{"compound": "Li8HfO6", "space_group": "R-3, #148", "method": "DFT-PBE", "remark": "doubtful", "mean electron mass [electron masses]": 1.53}
{"compound": "PbSnO2", "space_group": "Cmc21, #36", "system": "at 4.5 GPa", "method": "PBE+rVV10L", "mean electron mass [electron masses]": 0.23}
{"compound": "ordered Ga0.8In0.2N", "space_group": "R-3m, #166", "method": "DFT-PBEsol", "mean electron mass [electron masses]": 0.23}
{"compound": "SnGeSi2O8", "space_group": "Cmm2", "system": "-3% biaxial strain in the (001) plane", "method": "LAK", "mean electron mass [electron masses]": 0.35}